Relaxed structures from a DFT study of N on O's site near the interface of amorphous HfO2 on amorphous InGaZn4O7

They can include metastable forms and reference structures, such as a clean host or a free molecule. Learned potentials proposed many of the starting structures, and made any amorphous part.

A periodic cell (Ga11Hf40In11NO156Zn44, charge +4, net moment 1 μB), relaxed in HSE06:
263
Lattice="11 0 0 0 11 0 0 0 26.5684" pbc="T T T"
O 6.998 0.51 0.026
Zn 10.221 0.4 0.182
O 10.837 7.077 0.597
O 2.998 6.378 0.708
O 9.534 9.632 0.714
In 1.466 2.494 0.79
O 6.354 9.102 1.086
Zn 6.226 1.982 1.245
Zn 7.302 7.161 1.154
O 1.328 4.449 1.393
O 6.223 5.54 1.385
O 1.975 9.69 1.489
Zn 2.948 8.085 1.714
In 7.877 10.411 1.721
O 10.761 1.671 1.834
Zn 4.446 5.79 2.024
Zn 10.158 7.996 2.187
O 7.816 1.382 2.405
O 2.602 1.811 2.431
Zn 3.035 10.989 2.373
O 5.445 3.103 2.591
O 8.877 4.135 2.707
Ga 9.303 2.385 2.768
Zn 6.905 4.346 2.786
O 8.397 7.361 2.773
O 4.309 7.577 2.955
Zn 5.622 8.856 3.017
Zn 1.452 5.104 3.169
Zn 0.922 1.866 3.64
O 3.462 5.285 3.636
O 0.14 6.479 3.626
In 3.752 3.138 3.737
O 7.047 9.945 3.676
O 10.338 9.151 3.896
O 4.122 10.435 3.859
In 9.038 5.758 4.113
Zn 5.847 0.334 4.438
O 1.726 3.48 4.381
O 10.046 1.843 4.455
O 2.267 8.304 4.51
O 7.104 4.887 4.656
Ga 3.61 6.861 4.748
Ga 0.474 7.907 4.746
Zn 8.353 8.813 4.677
Zn 10.277 10.919 4.718
O 1.413 0.28 5.028
O 5.025 2.055 5.056
Ga 2.836 9.962 5.143
Zn 6.411 3.355 5.541
O 8.344 7.184 5.68
O 5.129 7.387 5.654
O 10.087 4.956 5.821
Zn 1.079 4.659 5.873
Zn 9.625 3.061 6.086
Zn 6.573 6.136 6.144
O 8.965 10.345 6.056
O 2.475 6.054 6.216
O 6.076 10.847 6.37
O 0.175 7.894 6.548
Ga 1.264 1.344 6.6
O 7.842 2.376 6.665
Zn 4.744 1.302 6.824
Zn 5.42 8.965 6.759
O 3.39 9.497 6.84
Ga 7.773 0.484 6.917
O 0.535 2.99 6.892
O 5.381 4.48 6.902
In 9.519 6.544 7.326
O 2.908 1.106 7.371
Zn 10.33 9.546 7.376
Zn 3.741 5.254 7.545
O 0.119 0.344 7.644
Zn 2.012 7.632 7.592
O 7.659 5.521 7.964
O 6.401 8.326 8.336
Ga 2.726 10.465 8.447
O 5.283 2.021 8.54
In 6.586 3.681 8.469
O 7.768 0.257 8.721
Zn 0.682 3.865 8.714
O 10.729 5.553 8.721
O 9.455 8.381 8.709
O 3.496 6.899 8.84
O 1.458 9.141 8.765
O 2.649 4.15 8.901
Zn 3.353 2.358 9.239
Ga 0.295 0.92 9.409
Zn 4.686 8.343 9.44
Zn 5.823 0.506 9.597
In 6.804 6.456 9.609
O 4.252 10.245 9.557
O 2.1 0.776 9.794
In 7.773 9.342 9.765
O 10.779 2.585 9.852
O 5.379 4.919 10.015
In 10.963 8.937 10.276
Zn 8.311 1.391 10.405
O 7.399 3.149 10.41
O 10.174 10.869 10.356
In 3.326 5.509 10.464
Ga 10.339 5.907 10.459
O 6.128 7.999 10.822
O 8.488 6.124 10.864
O 0.598 7.128 11.009
O 4.074 2.126 11.075
O 6.992 10.987 11.075
Zn 5.6 3.368 11.381
In 3.405 0.027 11.506
O 8.982 8.861 11.459
Zn 8.475 4.287 11.648
O 10.477 4.569 11.738
Zn 10.84 2.634 11.82
O 1.671 9.847 11.898
O 3.756 6.94 12.037
O 2.325 4.629 12.106
Zn 2.113 7.985 12.094
Zn 9.394 10.641 12.193
O 9.126 1.643 12.259
Zn 2.78 2.695 12.483
Zn 8.311 7.394 12.522
Ga 5.209 7.997 12.493
O 4.753 9.77 12.52
Zn 6.378 10.825 12.92
Zn 0.587 5.536 13.08
O 1.03 1.84 13.151
O 5.178 4.065 13.162
O 6.526 7.089 13.428
O 3.775 0.976 13.473
O 8.212 4.153 13.577
Zn 3.534 5.182 13.606
Zn 1.06 10.847 13.551
O 6.561 1.657 13.74
O 1.397 7.269 13.726
Ga 8.284 2.314 13.809
O 10.219 10.051 13.84
O 9.563 6.708 13.865
Zn 6.512 5.125 14.016
Zn 10.723 8.195 14.304
O 7.174 9.651 14.29
O 3.017 3.254 14.449
Hf 4.865 2.299 14.686
O 10.998 4.385 14.69
Zn 4.064 10.377 14.669
O 4.48 8.397 14.774
O 2.08 10.03 15.036
O 9.274 1.549 15.14
Hf 1.175 2.835 15.076
Hf 9.303 5.343 15.364
O 3.14 5.939 15.379
Hf 2.537 7.87 15.381
Hf 8.761 10.407 15.354
Hf 6.512 7.936 15.488
O 7.292 5.985 15.638
O 5.223 3.878 15.992
O 4.817 0.779 16.053
O 0.613 7.939 16.122
O 8.476 8.416 16.094
O 0.768 1.352 16.287
O 8.258 3.837 16.252
O 7.594 0.483 16.616
O 10.285 10.066 16.584
O 1.964 3.574 16.84
O 5.319 6.538 17.018
O 5.899 9.105 17.038
Hf 1.3 10.404 17.009
Hf 3.53 4.848 17.052
Hf 8.821 2.109 17.184
O 9.802 6.085 17.185
O 2.865 8.799 17.217
Hf 6.647 4.735 17.363
Hf 10.063 8.111 17.404
Hf 5.881 0.08 17.68
O 10.271 3.547 18.102
Hf 4.471 7.963 18.175
O 2.075 0.664 18.321
Hf 0.989 2.32 18.328
O 7.302 2.843 18.305
O 10.104 1.028 18.372
O 3.009 6.259 18.42
O 4.931 4.27 18.479
O 0.32 9.376 18.65
O 7.688 5.864 18.816
O 8.759 8.654 18.947
O 4.732 9.893 18.979
O 7.456 0.209 19.086
O 5.151 1.495 19.232
Hf 9.593 5.129 19.206
O 2.296 3.758 19.302
O 0.335 6.805 19.452
Hf 9.339 10.607 19.602
O 5.558 7.394 19.864
Hf 4.186 3.224 20.03
Hf 1.877 5.624 20.112
Hf 7.627 7.59 20.213
Hf 7.177 1.964 20.25
O 0.539 2.003 20.426
O 8.597 3.639 20.433
Hf 1.065 8.704 20.374
O 2.399 10.248 20.643
Hf 4.346 10.965 20.568
O 10.895 4.636 20.813
O 2.713 7.493 20.784
O 8.927 1.109 20.916
O 9.004 6.418 20.97
O 3.305 1.677 21.075
O 5.901 3.392 21.136
O 10.899 10.295 21.092
O 3.531 4.865 21.309
O 8.356 9.519 21.34
O 6.137 0.533 21.475
Hf 9.98 2.727 21.522
Hf 1.526 0.81 21.655
Hf 4.661 7.377 21.721
O 4.763 9.41 21.878
O 6.731 7.91 22.118
O 0.056 7.991 22.154
O 1.373 5.782 22.435
Hf 10.19 5.835 22.48
Hf 6.691 9.971 22.576
O 7.834 2.487 22.848
O 5.72 5.878 22.757
O 1.699 2.848 22.904
Hf 9.898 9.868 22.896
O 10.882 1.009 23.002
Hf 6.495 4.044 22.954
O 1.89 9.653 23.075
Hf 2.82 4.404 23.153
O 10.274 3.794 23.276
O 2.866 0.534 23.512
O 8.275 5.448 23.463
O 3.554 7.381 23.486
Hf 1.506 7.551 23.548
O 4.62 3.444 23.68
O 8.254 10.819 23.672
O 8.873 8.199 23.759
N 2.67 10.291 23.922
Hf 7.122 7.077 24.063
O 5.726 0.65 24.395
O 6.161 8.942 24.444
Hf 0.415 2.366 24.5
O 10.868 6.555 24.513
Hf 7.702 1.5 24.639
O 10.855 9.583 24.725
Zn 9.13 4.258 24.938
O 2.455 5.538 24.85
Hf 4.136 1.916 25.006
O 7.289 3.568 25.09
O 5.63 6.199 25.341
O 9.549 1.692 25.397
O 2.314 2.797 25.406
Hf 3.853 7.015 25.484
O 1.835 8.029 25.497
Hf 9.842 8.082 25.626
O 10.924 4.024 25.768
Hf 5.569 10.11 25.939
O 8.085 7.158 25.955
O 1.017 0.748 26.067
Hf 2.127 9.993 26.062
O 3.809 0.266 26.275
Zn 6.037 4.517 26.283
O 5.093 2.81 26.433
Hf 1.026 5.661 26.379
O 4.028 8.812 26.368

A periodic cell (Ga11Hf40In11NO156Zn44, charge +3, net moment 2 μB), relaxed in HSE06:
263
Lattice="11 0 0 0 11 0 0 0 26.5684" pbc="T T T"
Zn 10.14 0.315 0.053
O 5.151 3.298 0.14
O 4.638 0.688 0.494
O 3.061 6.615 0.656
O 10.863 7.041 0.654
In 1.266 2.643 0.8
O 9.542 9.531 0.956
O 6.264 9.136 1.069
O 2.033 9.864 1.07
Zn 7.266 7.306 1.218
O 1.448 4.605 1.37
Zn 5.884 2.036 1.468
O 6.179 5.717 1.453
Zn 2.792 8.29 1.699
In 7.853 10.437 1.734
O 10.604 1.728 1.805
Zn 3.247 0.191 1.867
Zn 4.355 5.905 2.026
Zn 10.118 8.04 2.235
O 7.606 1.44 2.3
O 2.463 1.888 2.39
Ga 9.127 2.419 2.714
O 8.774 4.189 2.692
O 5.361 3.247 2.848
Zn 6.815 4.49 2.808
O 8.347 7.416 2.852
O 4.144 7.704 2.936
Zn 5.44 9.02 2.964
Zn 1.354 5.203 3.158
Zn 0.801 1.863 3.577
O 3.352 5.38 3.649
O 0.052 6.549 3.664
O 6.955 10 3.659
O 4.022 10.541 3.664
In 3.556 3.19 3.756
O 10.269 9.204 3.968
In 8.962 5.793 4.137
O 1.543 3.542 4.339
Zn 5.712 0.385 4.417
O 9.871 1.876 4.41
O 2.169 8.389 4.536
Zn 8.247 8.815 4.63
O 7.058 4.909 4.71
Ga 3.502 6.944 4.741
Zn 10.16 10.979 4.716
Ga 0.392 7.966 4.801
O 1.321 0.381 5.003
Ga 2.773 10.098 4.994
O 4.82 2.054 5.101
Zn 6.204 3.385 5.462
O 8.242 7.229 5.715
O 5.018 7.416 5.669
O 9.986 4.985 5.833
Zn 0.965 4.685 5.864
Zn 9.495 3.092 6.042
Zn 6.481 6.173 6.148
O 8.879 10.393 6.068
O 2.358 6.079 6.243
O 6.018 10.879 6.337
Ga 1.174 1.378 6.6
O 0.07 7.897 6.592
O 7.719 2.422 6.681
Zn 5.343 9.013 6.738
O 3.4 9.753 6.712
Zn 4.625 1.248 6.843
Ga 7.682 0.525 6.916
O 0.403 3.004 6.88
O 5.309 4.516 6.904
In 9.427 6.554 7.337
O 2.79 1.228 7.446
Zn 10.196 9.569 7.357
Zn 3.662 5.259 7.536
O 0.094 0.312 7.657
Zn 1.843 7.519 7.664
O 7.61 5.508 7.985
O 6.331 8.326 8.315
In 6.564 3.641 8.402
Ga 2.673 10.478 8.399
O 5.232 2.012 8.529
O 7.715 0.255 8.719
Zn 0.615 3.863 8.697
O 10.704 5.584 8.714
O 9.392 8.389 8.722
O 1.467 9.105 8.757
O 2.58 4.148 8.908
O 3.428 6.877 8.856
Zn 3.291 2.352 9.23
Ga 0.265 0.903 9.414
Zn 4.628 8.326 9.41
O 4.207 10.234 9.517
Zn 5.772 0.504 9.587
In 6.748 6.42 9.622
O 2.054 0.726 9.829
In 7.704 9.326 9.765
O 10.75 2.57 9.853
O 5.333 4.888 10.018
In 10.934 8.926 10.248
Zn 8.267 1.365 10.404
O 7.37 3.128 10.385
O 10.143 10.848 10.355
In 3.295 5.476 10.47
Ga 10.306 5.897 10.462
O 6.076 7.977 10.808
O 8.454 6.097 10.867
O 0.559 7.125 11.007
O 4.04 2.098 11.06
O 6.936 10.972 11.07
Zn 5.571 3.34 11.349
O 8.934 8.847 11.458
In 3.38 10.986 11.485
Zn 8.454 4.246 11.625
O 10.459 4.544 11.723
Zn 10.828 2.605 11.821
O 1.653 9.807 11.906
O 2.306 4.59 12.12
O 3.734 6.897 12.053
Zn 2.09 7.949 12.091
Zn 9.388 10.609 12.195
O 9.111 1.607 12.252
Zn 2.771 2.65 12.483
Zn 8.303 7.369 12.521
Ga 5.186 7.959 12.497
O 4.728 9.732 12.515
Zn 6.36 10.786 12.92
Zn 0.593 5.482 13.071
O 1.02 1.802 13.154
O 5.172 4.019 13.153
O 6.518 7.049 13.417
O 3.783 0.939 13.466
O 8.214 4.109 13.561
Zn 3.529 5.132 13.619
Zn 1.061 10.808 13.557
O 1.403 7.213 13.729
O 6.568 1.612 13.758
Ga 8.287 2.273 13.813
O 9.57 6.667 13.845
O 10.223 10.006 13.837
Zn 6.509 5.081 13.995
Zn 10.734 8.149 14.294
O 7.167 9.613 14.287
O 3.017 3.208 14.444
Hf 4.869 2.252 14.689
O 0.006 4.331 14.678
Zn 4.068 10.339 14.663
O 4.493 8.35 14.762
O 2.097 9.985 15.031
O 9.294 1.498 15.13
Hf 1.185 2.787 15.087
Hf 9.307 5.291 15.333
Hf 8.764 10.352 15.349
O 3.145 5.885 15.402
Hf 2.558 7.819 15.376
Hf 6.516 7.882 15.487
O 7.299 5.929 15.617
O 5.228 3.832 15.989
O 4.832 0.733 16.059
O 0.639 7.93 16.113
O 8.493 8.355 16.06
O 8.278 3.779 16.233
O 0.807 1.285 16.289
O 7.617 0.431 16.619
O 10.284 10.02 16.592
O 1.994 3.508 16.847
O 5.343 6.498 17.008
O 5.919 9.059 17.039
Hf 1.305 10.334 17.006
Hf 3.545 4.801 17.088
O 9.838 6.03 17.14
Hf 8.858 2.055 17.176
O 2.887 8.74 17.211
Hf 6.674 4.67 17.347
Hf 10.078 8.051 17.385
Hf 5.906 0.033 17.692
O 10.321 3.485 18.055
Hf 4.495 7.91 18.181
Hf 1.02 2.25 18.342
O 7.324 2.776 18.28
O 2.068 0.566 18.355
O 10.137 0.98 18.371
O 4.972 4.215 18.483
O 3.06 6.216 18.45
O 0.332 9.304 18.66
O 7.737 5.797 18.767
O 8.769 8.593 18.89
O 4.733 9.853 18.982
O 7.482 0.133 19.097
Hf 9.656 5.069 19.173
O 5.209 1.44 19.251
O 2.344 3.71 19.3
O 0.377 6.709 19.408
Hf 9.381 10.536 19.601
O 5.607 7.323 19.847
Hf 4.239 3.177 20.05
Hf 7.216 1.919 20.247
Hf 1.895 5.543 20.16
Hf 7.685 7.501 20.171
O 0.562 1.947 20.441
O 8.65 3.575 20.366
Hf 1.098 8.638 20.385
Hf 4.404 10.907 20.602
O 10.938 4.565 20.786
O 2.736 7.42 20.825
O 2.462 10.134 20.794
O 8.964 1.053 20.896
O 9.034 6.306 20.925
O 3.316 1.617 21.003
O 10.96 10.257 21.095
O 5.949 3.345 21.169
O 3.601 4.786 21.338
O 8.491 9.405 21.275
O 6.191 0.514 21.517
Hf 9.975 2.688 21.537
Hf 1.551 0.763 21.654
Hf 4.739 7.325 21.718
O 4.946 9.326 21.796
O 0.052 7.821 22.05
O 6.856 7.804 22.091
O 1.437 5.668 22.408
Hf 10.237 5.798 22.465
Hf 6.898 9.895 22.462
O 7.982 2.542 22.791
O 5.739 5.858 22.834
O 1.855 2.728 22.939
O 10.979 0.984 23.04
Hf 6.581 4.04 22.99
Hf 10.138 9.827 22.989
O 3.351 0.259 23.193
Hf 2.923 4.345 23.2
O 10.375 3.789 23.262
O 3.609 7.526 23.439
O 1.337 9.537 23.43
O 8.335 5.472 23.474
Hf 1.576 7.495 23.462
O 8.406 10.87 23.514
O 4.722 3.462 23.805
O 9.017 8.237 23.817
Hf 7.203 7.126 24.078
N 3.1 0.406 24.373
O 6.368 9.065 24.354
Hf 0.537 2.391 24.51
O 10.903 6.539 24.494
O 5.797 0.914 24.622
Hf 7.848 1.464 24.597
O 2.597 5.629 24.787
Zn 9.229 4.176 24.938
O 7.325 3.601 25.06
O 10.648 9.838 25.172
O 9.639 1.862 25.35
Hf 4.334 2.198 25.385
O 5.687 6.442 25.378
Hf 3.897 7.245 25.442
O 2.438 2.912 25.477
O 1.725 7.937 25.481
Hf 1.8 9.999 25.562
Hf 9.867 8.042 25.733
O 0.06 4.057 25.782
O 3.936 9.229 25.791
Hf 5.749 10.243 25.911
O 1.006 0.903 26.033
O 8.114 7.175 26.018
O 7.567 0.206 26.311
Zn 6.258 4.787 26.283
Hf 1.143 5.783 26.32

A periodic cell (Ga11Hf40In11NO156Zn44, charge +3), relaxed in HSE06:
263
Lattice="11 0 0 0 11 0 0 0 26.5684" pbc="T T T"
O 6.985 0.51 0.02
Zn 10.223 0.412 0.229
O 10.818 7.093 0.612
O 2.998 6.378 0.653
In 1.387 2.604 0.787
O 9.51 9.647 0.752
O 6.315 9.119 1.064
O 1.899 9.784 1.128
Zn 7.27 7.22 1.17
Zn 6.221 1.996 1.256
O 1.28 4.545 1.398
O 6.183 5.6 1.419
Zn 2.889 8.23 1.481
In 7.832 10.425 1.714
Zn 3.11 0.088 1.874
O 10.724 1.717 1.855
Zn 4.391 5.896 2.021
Zn 10.146 8.071 2.175
O 7.797 1.397 2.41
O 2.564 1.864 2.369
O 5.468 3.077 2.662
O 8.838 4.174 2.701
Ga 9.266 2.424 2.78
Zn 6.863 4.389 2.796
O 8.389 7.414 2.786
O 4.142 7.68 2.88
Zn 5.455 8.982 2.935
Zn 1.43 5.163 3.174
Zn 0.92 1.859 3.602
O 3.444 5.33 3.643
O 0.114 6.525 3.649
O 6.966 9.964 3.65
O 4.059 10.543 3.627
In 3.704 3.154 3.69
O 10.309 9.201 3.899
In 9.014 5.795 4.103
Zn 5.774 0.394 4.374
O 1.683 3.509 4.355
O 10.001 1.889 4.466
O 2.223 8.378 4.573
Zn 8.279 8.815 4.61
O 7.083 4.905 4.669
Ga 3.549 6.938 4.708
Zn 10.221 10.97 4.695
Ga 0.437 7.962 4.756
O 1.384 0.361 5.005
Ga 2.837 10.083 4.986
O 4.934 2.081 5.074
Zn 6.321 3.382 5.519
O 5.076 7.432 5.616
O 8.288 7.217 5.679
Zn 1.036 4.671 5.849
O 10.046 4.987 5.816
O 8.93 10.384 6.041
Zn 9.572 3.098 6.073
Zn 6.521 6.176 6.113
O 2.42 6.076 6.224
O 6.073 10.893 6.313
Ga 1.227 1.384 6.589
O 0.105 7.904 6.553
O 7.792 2.424 6.689
Zn 5.401 9.019 6.712
O 3.469 9.758 6.707
Zn 4.683 1.263 6.817
Ga 7.739 0.521 6.902
O 0.477 3.018 6.892
O 5.372 4.533 6.912
In 9.48 6.553 7.313
Zn 10.258 9.574 7.34
O 2.85 1.232 7.427
Zn 3.711 5.263 7.529
O 0.125 0.337 7.645
Zn 1.896 7.536 7.62
O 7.666 5.514 7.983
O 6.376 8.335 8.298
In 6.6 3.661 8.435
Ga 2.726 10.487 8.386
O 5.277 2.021 8.519
O 7.757 0.26 8.709
Zn 0.667 3.879 8.706
O 10.738 5.589 8.716
O 9.438 8.4 8.705
O 1.503 9.118 8.72
O 3.469 6.885 8.841
O 2.633 4.159 8.909
Zn 3.336 2.357 9.225
Ga 0.304 0.918 9.407
Zn 4.669 8.334 9.388
O 4.248 10.241 9.517
Zn 5.814 0.506 9.571
In 6.796 6.437 9.61
O 2.096 0.732 9.809
In 7.751 9.337 9.755
O 10.8 2.584 9.861
O 5.378 4.904 10.025
In 10.976 8.937 10.228
Zn 8.297 1.372 10.417
O 7.403 3.137 10.406
O 10.185 10.859 10.354
In 3.33 5.492 10.469
Ga 10.339 5.907 10.463
O 6.112 7.989 10.793
O 8.488 6.11 10.872
O 0.594 7.141 10.996
O 4.067 2.112 11.064
O 6.97 10.979 11.065
Zn 5.598 3.352 11.366
O 8.969 8.856 11.453
In 3.416 10.998 11.483
Zn 8.481 4.267 11.648
O 10.487 4.561 11.737
Zn 10.854 2.618 11.828
O 1.684 9.826 11.907
O 3.757 6.918 12.043
O 2.336 4.603 12.124
Zn 2.108 7.963 12.099
Zn 9.428 10.613 12.197
O 9.14 1.614 12.264
Zn 2.791 2.66 12.496
Zn 8.331 7.384 12.526
Ga 5.219 7.969 12.475
O 4.761 9.742 12.521
Zn 6.393 10.795 12.922
Zn 0.608 5.493 13.095
O 1.038 1.819 13.171
O 5.194 4.033 13.168
O 6.537 7.067 13.419
O 3.802 0.95 13.468
O 8.232 4.12 13.582
Zn 3.549 5.141 13.624
Zn 1.082 10.822 13.561
O 1.408 7.233 13.734
O 6.587 1.622 13.76
Ga 8.309 2.282 13.823
O 9.574 6.683 13.873
O 10.239 10.023 13.855
Zn 6.53 5.1 14.013
Zn 10.739 8.164 14.322
O 7.196 9.625 14.301
O 3.032 3.215 14.467
Hf 4.887 2.264 14.697
O 0.017 4.352 14.707
Zn 4.08 10.348 14.667
O 4.501 8.369 14.789
O 2.103 9.997 15.042
Hf 1.194 2.801 15.112
O 9.301 1.522 15.159
Hf 9.318 5.315 15.374
O 3.155 5.901 15.396
Hf 2.561 7.835 15.385
Hf 8.785 10.373 15.376
Hf 6.534 7.91 15.493
O 7.308 5.954 15.637
O 5.246 3.839 16.006
O 4.843 0.743 16.063
O 0.638 7.92 16.136
O 8.504 8.382 16.106
O 0.81 1.303 16.313
O 8.281 3.807 16.271
O 7.621 0.449 16.636
O 10.307 10.034 16.613
O 1.994 3.528 16.872
O 5.339 6.498 17.024
Hf 1.328 10.356 17.028
Hf 3.551 4.813 17.08
O 5.932 9.069 17.053
Hf 8.846 2.079 17.21
O 9.831 6.052 17.189
O 2.885 8.755 17.219
Hf 6.666 4.694 17.38
Hf 10.094 8.075 17.433
Hf 5.902 0.052 17.704
O 10.314 3.503 18.105
Hf 4.496 7.926 18.182
O 7.32 2.807 18.323
O 2.109 0.599 18.356
O 10.133 1.001 18.402
Hf 1.021 2.259 18.379
O 3.032 6.22 18.44
O 4.952 4.229 18.503
O 0.348 9.345 18.688
O 7.723 5.82 18.822
O 8.783 8.624 18.959
O 4.718 9.869 18.967
O 7.479 0.181 19.111
Hf 9.63 5.078 19.221
O 5.157 1.46 19.252
O 2.32 3.706 19.34
O 0.351 6.77 19.464
Hf 9.372 10.576 19.633
O 5.6 7.33 19.84
Hf 4.209 3.182 20.068
Hf 1.882 5.582 20.145
Hf 7.663 7.532 20.213
Hf 7.204 1.937 20.294
O 8.644 3.589 20.43
Hf 1.093 8.691 20.43
O 0.608 1.92 20.48
Hf 4.366 10.921 20.589
O 10.935 4.579 20.802
O 2.729 7.455 20.806
O 2.429 10.211 20.81
O 8.955 1.077 20.942
O 9.046 6.372 20.979
O 10.926 10.281 21.139
O 3.363 1.637 21.184
O 5.925 3.373 21.153
O 3.556 4.832 21.337
O 8.396 9.492 21.349
O 6.148 0.508 21.498
Hf 10.037 2.687 21.537
Hf 4.704 7.295 21.701
Hf 1.586 0.797 21.814
O 4.872 9.312 21.751
O 6.797 7.838 22.11
O 0.108 7.998 22.195
O 1.385 5.73 22.407
Hf 10.21 5.803 22.517
Hf 6.719 9.91 22.55
O 7.828 2.472 22.848
O 5.748 5.847 22.769
O 1.661 2.813 22.902
Hf 9.897 9.892 22.922
O 10.845 1.014 23.029
Hf 6.494 4.019 22.998
Hf 2.819 4.347 23.181
O 10.262 3.798 23.272
O 1.976 9.616 23.394
O 8.297 5.452 23.502
O 3.63 7.381 23.466
Hf 1.591 7.494 23.537
O 4.619 3.438 23.715
O 8.237 10.824 23.664
O 8.906 8.223 23.78
N 3.19 10.243 23.843
O 2.713 0.613 23.884
Hf 7.153 7.079 24.086
O 5.681 0.708 24.437
O 6.197 8.955 24.409
Hf 0.404 2.371 24.54
O 10.866 6.553 24.504
Hf 7.682 1.489 24.649
O 2.447 5.583 24.779
O 10.822 9.697 24.812
Zn 9.124 4.231 24.969
Hf 4.109 1.943 25.097
O 7.265 3.569 25.095
O 5.673 6.205 25.348
O 9.507 1.732 25.423
O 2.317 2.922 25.395
Hf 3.891 7.016 25.465
O 1.796 7.968 25.49
Hf 9.863 8.105 25.647
Hf 1.988 10.096 25.602
O 10.924 4.046 25.778
Hf 5.523 10.128 25.901
O 0.944 0.899 26.049
O 8.102 7.203 25.983
Zn 6.041 4.544 26.321
O 4.052 8.793 26.303
O 3.839 0.328 26.431
Hf 1.04 5.738 26.352
O 5.076 2.881 26.514
